[TASK on r2SCAN geometries] ZnO (P63mc) at a doping level of 1.2×10²¹ cm⁻³ (2.78% substitution of Zn by Nb), periodic array of neutral dopants, at the undoped r2SCAN lattice, site symmetry m, no spin-orbit coupling (remark: not checked against measurements; another form is close in energy, and other methods may prefer it): EF − E_CBM of the pure host at equal electron concentration with a homogeneous compensating background charge = 1.150 eV
[r2SCAN + transition-state theory with r2SCAN vibrations] orthorhombic Ni2Si (dinickel silicide) (Pnma, no. 62), ideal stoichiometry (remark: this method missed its lab check on diffusion in compounds; a lower path may exist): Ea(Df.u., ∥ a, 300 °C) for net transport of whole formula units, non-tracer = 2.83 eV, base-10 logarithm of the formula-unit diffusion coefficient for net, non-tracer transport parallel to a, in cm²/s, at 100 °C = -39.9, base-10 logarithm of the formula-unit diffusion coefficient for net, non-tracer transport parallel to a, in cm²/s, at 300 °C = -26.6, base-10 logarithm of the formula-unit diffusion coefficient for net, non-tracer transport parallel to a, in cm²/s, at 400 °C = -22.9, pre-exponential factor of the net-transport (non-tracer) diffusion coefficient of whole formula units along the a axis = 0.02 cm²/s, activation volume ΔV* of the net-transport diffusion coefficient of complete formula units along a (not a tracer coefficient) = 1.29 atomic volumes
[PBEsol] adsorbed Sn cluster of size n = 5 on W(110), without surface reaction (remark: the same calculation in r2SCAN+rVV10 missed its lab check): energy of the heaped or upright form less the flat-lying form = 1.34 eV
[rev-vdW-DF2 on r2SCAN+rVV10 geometries] a-SiO_x with x = 1.5 (simulation cell: Si44O66), reaction Si-Si + NH3 → Si-NH2 + H-Si of one molecule with one Si-Si bond, minimum encountered when sampling such bonds (remark: barely checked against measurements; the glass is a bond-switching model; probably about 0.2 eV too low, to judge by coupled cluster on molecules): TS energy (relative to the isolated molecule and bare glass) = 0.92 eV
[PBE0-D3(BJ)//ωB97X-D3(BJ)] the gas-phase dissociative ionization e⁻ + Sn(tBu)(NMe2)2 → Sn(NMe2)2 + tBu⁺ + 2 e⁻ (remark: not checked against measurements): 0 K thermochemical threshold energy = 7.28 eV
[HSE06 on r2SCAN geometries] amorphous InGaZnO4 (cooled at 3 K/ps), In atom (neighbours O at 2.03, 2.17, 2.20, 2.28 and 2.42 Å; H at 1.80 Å; nearest metal Ga at 2.96 Å; 1.8 Å from the defect) at interstitial H (charge -1; as H on metal; nearest metals In at 1.8 Å, Zn at 1.9 Å, Zn at 2.1 Å, Zn at 2.3 Å and In at 3.2 Å) (remark: such values missed their lab check, which had only other elements; a learned potential made the glass; usually not the lowest form at this charge; includes a lasting rearrangement of the glass): indium-115 quadrupolar coupling C_Q = -379 MHz, EFG asymmetry parameter η = 0.62
[ωB97M-V//ωB97X-D3(BJ)] gaseous MoO2(acac), name: (acetylacetonato)dioxomolybdenum: Mo 4d contribution to the orbital from which the electron is removed in vertical ionisation = 65 %, O 2p contribution to the orbital from which the electron is removed in vertical ionisation = 24 %, fraction of the orbital vacated by vertical ionization not spanned by the occupied free-atom shells = 5 %, rms radius of the hole orbital for vertical ionization = 1.4 Å
[r2SCAN+rVV10//rev-vdW-DF2] loss of one H atom from adsorbed CH3CNHCH3 to the Ru(10-15) surface, leaving CH3CNHCH2* and H* (remark: the same calculation in rev-vdW-DF2 missed its lab check): activation barrier relative to the adsorbed reactant = 0.58 eV